First-principles data

## Ag3TeS3F (space group R3m, no. 160)
HSE06 results
E_form: -0.37 eV per atom

## CoPt2Ni4 (space group C2/m, no. 12)
r2SCAN results
remark: doubtful: it includes the strain energy of another functional's geometry
E_form: -0.04 eV per atom

## Ba3Pd4Zn4 (space group I-43m)
HSE06 results
remark: doubtful: it includes the strain energy of another functional's geometry
E_form: -0.57 eV per atom

## Ti4Ni2P3 (space group Amm2, no. 38)
HSE06 results
remark: doubtful: it includes the strain energy of another functional's geometry
E_form: -1.18 eV per atom

## Zr6Ni2Li3CuAl6 (space group P-6, no. 174)
r2SCAN results
E_form: -0.37 eV per atom

## Li2SrSe2 (space group P-3m1)
HSE06 results
E_form: -1.73 eV per atom

## V5Cr (space group P63/mmc, no. 194)
HSE06 results
remark: doubtful: it includes the strain energy of another functional's geometry
E_form: 0.17 eV per atom

## Mg2Zn3S2Te3 (space group R3m, no. 160)
HSE06 results
E_form: -0.87 eV per atom

## Ni2CuAl4 (space group R-3m, no. 166)
HSE06 results
remark: doubtful: it includes the strain energy of another functional's geometry
E_form: -0.51 eV per atom

## Cu3ZnAl2 (space group Imma)
r2SCAN results
E_form: -0.19 eV per atom

## tetragonal Zn3P2
LDA results
remark: doubtful: it includes the strain energy of another functional's geometry
E_form: -0.15 eV per atom
expt.: formation enthalpy = -159.1 kJ/mol (298 K)

## BaSrIn2P2 (space group Imma, no. 74)
PET-MAD-S 1.6 (machine-learned potential) results
E_form: -0.84 eV per atom

## SrGe2I3Br3 (space group Cm, no. 8)
PET-MAD-S 1.6 (machine-learned potential) results
remark: doubtful: it includes the strain energy of another functional's geometry
E_form: -1.14 eV per atom

## ScPtNiSn (space group F-43m, no. 216)
SOGGA results
remark: doubtful: it includes the strain energy of another functional's geometry
E_form: -0.77 eV per atom

## YGaF6 (space group Fm-3m, no. 225)
SevenNet-l3i5 (machine-learned potential) results
E_form: -3.41 eV per atom

## Mn2FePtNi8 (space group Cm, no. 8)
r2SCAN results
E_form: -0.23 eV per atom